Compound & Space group & System & Theory & Remark & Result & lab value \\
\hline
Ag16Cd7CrSi8O32 & C2 & - & r2SCAN & - & G-modulus 14 GPa; Young's modulus 39 GPa & - \\
antifluorite Rb2O & Fm-3m & - & r2SCAN & - & mass per unit volume 4.03 g/cm3; energy relative to competing phases -129 meV/atom; cohesion energy 2.50 eV/atom & density = 4 g/cm³ (cubic, 298 K), cohesive energy = 2.57 eV per atom \\
Ca6Pb5 & Immm & - & r²SCAN+rVV10 & - & mass per unit volume 6.15 g/cm3; energy relative to competing phases 47 meV/atom; cohesion energy 3.25 eV/atom; N(EF) 0.42 per eV per atom & - \\
NiAl2O4 & Pnma & - & r²SCAN+U & - & volume per atom 9.4 Å³ per atom & - \\
Hg3Cd8CrTe12 & P1 & (100) surface & r²SCAN+rVV10 & - & surface energy γ 0.45 J m-2 & - \\
Bi4WSi5O18 & Pm & - & r2SCAN & - & E_f -2.26 eV/atom & - \\
ZrSnO4 & P2/c & - & DD-r²SCANH with spin-orbit coupling & - & Eg^dir − Eg (DD-r2SCANH) 0.17 eV & - \\
Ti3SnO8 & P2 & - & HSE06 with spin-orbit coupling where it matters, over all directions & - & CBM effective mass 1.46 mₑ & - \\
Sc2Pt2Sn & P4/mbm & - & r2SCAN & - & mass per unit volume 10.46 g/cm3; cohesion energy 5.69 eV/atom; N(EF) 0.51 per eV per atom & - \\
CaZrV2O8 & I-4m2 & - & HSE06 & - & calculated minimum vertical gap between the valence and conduction bands 3.98 eV & - \\
beta-TeO2 & Pbca & - & the study of doping limits (r²SCAN+rVV10, against HSE06's band edges) & - & n-type Fermi-level limit below EC 0.25 eV & - \\
tetragonal MoO2 & - & neutral Mo vacancy (V_{Mo}), Mo-rich & r²SCAN+U & - & E_form 5.02 eV & - \\
RbVN2 & I-42d & (100) surface plane & r2SCAN & - & surface energy γ 1.36 J m-2 & - \\
Ni2In-type BaF2 & - & - & r²SCAN+U ΔSCF, scaled to measurement & in a strongly distorted host & estimated energy of the first Ce³⁺ 4f–5d absorption band 4.82 eV & - \\
CeRuB2 & Pnma & (101) surface plane & r2SCAN & - & r²SCAN adsorption energy E_ads of molecularly adsorbed H2O -0.89 eV & - \\
ZnBe2S3 & Cmc2_1 & - & r²SCAN+rVV10 & - & E_f -1.14 eV/atom & - \\
Sr2CdAs2 & Cmc2_1 & neutral Cd vacancy (V_{Cd}) & r2SCAN & - & change in total supercell magnetisation on introducing a vacancy 0.00 μB & - \\
Ni7Si3 & C2/m & (510) surface plane, no spin & r2SCAN & - & workfunction 5.06 eV & - \\
CuAlSnS4 & P4_122 & - & HSE06 & - & calculated minimum vertical gap between the valence and conduction bands 1.85 eV; calculated band gap including spin-orbit coupling 1.77 eV & - \\
Fe8Co2Si & C2/m & (310) surface plane & r2SCAN & - & surface energy γ 2.58 J m-2 & - \\
ScHfN2 & R-3m & dilute Rh solute & r2SCAN & - & solution enthalpy ΔH_sol of rhodium 2.18 eV; solution energy of Rh at the solubility limit 2.60 eV; V(cell with one Rh solute) − V(pristine cell) 0.3 Å3 & - \\
Ta2Nb3O12 & Pbcn & - & r2SCAN & the magnetic order is undecided & magnetization M 0.04 μB per atom & - \\
Sr2RhCu & R3m & - & r²SCAN+rVV10 & - & G-modulus 12 GPa; Young's modulus 32 GPa & - \\
Hf15RuGe16 & Cm & - & r2SCAN & - & magnetization M 0.00 μB per atom & - \\
K2MgSiO4 & Pca2_1 & - & HSE06 & - & calculated band gap 5.81 eV & - \\
Ca2Co3O8 & R-3m & - & r2SCAN & - & volume per atom 11.1 Å³ per atom & - \\
CaAgIn4 & Cmcm & (010) surface & r2SCAN & - & surface energy γ 0.65 J m-2 & - \\
La4PtSe3 & Cmmm & - & r²SCAN+rVV10 & - & incompressibility 71 GPa & - \\
V3Si2O8 & P2_1/c & - & r2SCAN & - & G-modulus 69 GPa; Young's modulus 177 GPa & - \\
chalcopyrite MgSnAs2 & I-42d & - & the study of doping limits (r²SCAN+rVV10, against HSE06's band edges) & - & n-type Fermi-level limit below EC -0.20 eV; Fermi-level limit for hole doping, measured upward from the top of the valence band 0.36 eV; max(n-type doping limit below CBM, p-type doping limit above VBM) 0.36 eV & - \\
K4MgCl6 & R-3c & - & a search for hops corrected in HSE06 (with a learned potential, which alone relaxed some or all structures) & - & Em(V_Cl) along the lowest-barrier path (HSE06) 0.321 eV & - \\
V3N2 & P6_3/mmc & - & r2SCAN & - & mass per unit volume 6.23 g/cm3; energy relative to competing phases 143 meV/atom; cohesion energy 5.77 eV/atom; N(EF) 0.72 per eV per atom & - \\